Q: What does DFT (r2SCAN) give for Ni-doped Rh Σ5 (210)[001] symmetric tilt grain boundary (fcc) (most stable interstitial site, one solute atom per 0.81 nm²) (remark: this method missed its lab check)?
A: The energy of the segregated solute minus that of the solute on a substitutional site in bulk Rh is 0.04 eV.